compound	system	theory	remark	result
pair of neutral C and Ba atoms in vacuum	lowest-lying state found, unrestricted orbitals	scalar-relativistic CCSD(T)	unlike r2SCAN's	net number of unpaired spins (0.15 Å apart) 0.00; net number of unpaired spins (0.2 Å apart) 0.00; net number of unpaired spins (0.25 Å apart) 0.00
pair of neutral Cr and Sb atoms in vacuum	lowest-lying state found, unrestricted orbitals	scalar-relativistic r2SCAN	spin-contaminated, so the true ground state's may differ	net number of unpaired spins (0.3 Å apart) 1; net number of unpaired spins (1 Å apart) 1; net number of unpaired spins (1.1 Å apart) 1; net number of unpaired spins (1.6 Å apart) 3; net number of unpaired spins (1.8 Å apart) 3; net number of unpaired spins (2 Å apart) 3
pair of neutral Cl and Se atoms in vacuum	lowest-lying state found, unrestricted orbitals	scalar-relativistic r2SCAN	-	net number of unpaired spins (1.1 Å apart) 1; net number of unpaired spins (1.2 Å apart) 1; net number of unpaired spins (1.3 Å apart) 1; net number of unpaired spins (1.4 Å apart) 1; net number of unpaired spins (1.5 Å apart) 1; net number of unpaired spins (1.6 Å apart) 1
pair of neutral He and Mn atoms in vacuum	lowest-lying state found, unrestricted orbitals	scalar-relativistic LDA	unlike r2SCAN's	net number of unpaired spins (0.35 Å apart) 3; net number of unpaired spins (1.2 Å apart) 3
an isolated pair of neutral Tc and Lu atoms	lowest electronic state found, spin-unrestricted	scalar-relativistic ωB97M-V	unlike r2SCAN's	net number of unpaired spins (0.4 Å apart) 2
pair of neutral W and Os atoms in vacuum	lowest-lying state found, unrestricted orbitals	scalar-relativistic ωB97M-V	unlike r2SCAN's	net number of unpaired spins (0.45 Å apart) 0.00; net number of unpaired spins (1.3 Å apart) 0.00
pair of neutral K and W atoms in vacuum	lowest-lying state found, unrestricted orbitals	scalar-relativistic ωB97M-V	unlike r2SCAN's	net number of unpaired spins (0.9 Å apart) 1; net number of unpaired spins (1 Å apart) 3
isolated neutral Be atom	most stable of the spin-unrestricted solutions obtained	scalar-relativistic r2SCAN	-	net number of unpaired spins 0.00; highest occupied orbital energy -5.75 eV